Computed values

rev-vdW-DF2 gives VC (space group P63/mmc) (remark: without LO-TO splitting) a highest zone-center phonon frequency of 723 cm⁻¹.
GGA-PBEsol gives Pt$_{6}$Si$_{5}$ (space group P2$_{1}$/m) (-3% uniaxial strain along [010]) a volume of 15.0 Å³ per atom.
PBE+U predicts that ScNi$_{6}$O$_{8}$ (space group P$\bar{1}$) has a formation energy of -1.36 eV per atom.
r²SCAN gives IrCu (space group P$\bar{6}$m2) (+1.5% biaxial strain in the (0001) plane) a computed band gap of 0.00 eV.
SevenNet-0 (machine-learned potential) gives HfTa$_{2}$Nb$_{2}$C$_{5}$ (space group R3m) (remark: without LO-TO splitting) a highest zone-center phonon frequency of 628 cm⁻¹.
LDA predicts that TaV$_{2}$CN$_{2}$ (space group Amm2) (-2.4% biaxial strain in the (001) plane) has a density of states within about 0.2 eV of the Fermi level of 0.570 states/eV per atom.
MACE-MPA-0 (machine-learned potential) gives Y2Fe5Ni5 (space group Amm2) (+2% biaxial strain in the (001) plane) a volume of 14.7 Å³ per atom.
r²SCAN predicts that Mg2SnSiN4 (space group I-4) (at 2 GPa) has a computed smallest direct gap of 3.030 eV.